Calculated properties

K2Zr(NH2)6 (space group R-3c, no. 167) was studied in r²SCAN, where its wavenumber of the most intense infrared band equals 436 1/cm, its band strength A of the most intense IR absorption equals 858 km/mol, its total IR intensity equals 6654 km/mol and its highest polar longitudinal optical phonon frequency equals 3519 1/cm.
Within PBEsol+U, SnTa3(PO4)6 (space group R3) is found to have a wavenumber of the most intense infrared band of 939 1/cm, a band strength A of the most intense IR absorption of 13432 km/mol, a total IR intensity of 44587 km/mol and a highest polar longitudinal optical phonon frequency of 1221 1/cm.
weberite-type Gd3NbO7 (space group C222_1, no. 20) was studied in GGA-PBEsol, where its wavenumber of the most intense infrared band equals 337 1/cm, its band strength A of the most intense IR absorption equals 2361 km/mol, its total IR intensity equals 13683 km/mol and its highest polar longitudinal optical phonon frequency equals 831 1/cm.
Within r²SCAN, orthorhombic CaZrO3 (space group Pnma) is found to have a wavenumber of the most intense infrared band of 272 1/cm, a band strength A of the most intense IR absorption of 799 km/mol, a total IR intensity of 6275 km/mol and a highest polar longitudinal optical phonon frequency of 726 1/cm.
AgFeF5 (space group C2/c, no. 15) was studied in r2SCAN+U and HSE06, where its wavenumber of the most intense infrared band equals 533 1/cm, its band strength A of the most intense IR absorption equals 1016 km/mol, its total IR intensity equals 2834 km/mol and its highest polar longitudinal optical phonon frequency equals 667 1/cm.
B2AsP (space group P-4m2, no. 115) was studied in r²SCAN, where its wavenumber of the most intense infrared band equals 761 1/cm, its band strength A of the most intense IR absorption equals 81.8 km/mol, its total IR intensity equals 126 km/mol and its highest polar longitudinal optical phonon frequency equals 766 1/cm.
Within PBEsol+U, beta-copper niobate is found to have a wavenumber of the most intense infrared band of 679 1/cm, a band strength A of the most intense IR absorption of 1778 km/mol, a total IR intensity of 12417 km/mol and a highest polar longitudinal optical phonon frequency of 901 1/cm.
Within r²SCAN, aluminum phosphate (space group P2_1, no. 4) is found to have a wavenumber of the most intense infrared band of 1107 1/cm, a band strength A of the most intense IR absorption of 1048 km/mol, a total IR intensity of 4523 km/mol and a highest polar longitudinal optical phonon frequency of 1282 1/cm.